Simulation summary

single tantalum adatom on copper (110) subjected to 1.5% in-plane biaxial compression by r2SCAN+rVV10 (remark: this method missed its lab check on metal adatoms; one such structure, met by chance) => adsorption energy relative to the gas-phase atom after incorporation into or restructuring of the surface -6.033 eV
a single Re adatom on monolayer 1T-SnS2 by r2SCAN+rVV10 (remark: this method missed its lab check on metal adatoms; a lower site may have been missed; may depend on the cell and k-mesh; one such structure, met by chance) => adsorption energy relative to the gas-phase atom after incorporation into or restructuring of the surface -5.244 eV
adsorbed Ru monomer on I-modified Pt(111) (¼ ML I) by PBEsol (remark: the same calculation in r2SCAN+rVV10 missed its lab check on metal adatoms; functionals disagree on its spin; the added element's arrangement is assumed; one such structure, met by chance) => adsorption energy relative to the gas-phase atom after incorporation into or restructuring of the surface -6.365 eV
a single Pt adatom on Si(100)-(2×1), with one H on each dimer atom by r2SCAN+rVV10 (remark: this method missed its lab check on metal adatoms; one such structure, met by chance) => adsorption energy relative to the gas-phase atom after incorporation into or restructuring of the surface -5.401 eV
Ti adatom at a close-packed Ni(100) step by RPBE (remark: the same calculation in r2SCAN+rVV10 missed its lab check on metal adatoms; one such structure, met by chance) => adsorption energy relative to the gas-phase atom after incorporation into or restructuring of the surface -5.725 eV
W adatom at a close-packed V(110) step by PBEsol (remark: the same calculation in r2SCAN+rVV10 missed its lab check on metal adatoms; one such structure, met by chance) => adsorption energy relative to the gas-phase atom after incorporation into or restructuring of the surface -8.670 eV
lone Pd atom adsorbed on H-covered Ge(100)-2×1 (two H per dimer, one on each Ge atom) by r2SCAN+rVV10 (remark: this method missed its lab check on metal adatoms; one such structure, met by chance) => adsorption energy relative to the gas-phase atom after incorporation into or restructuring of the surface -3.563 eV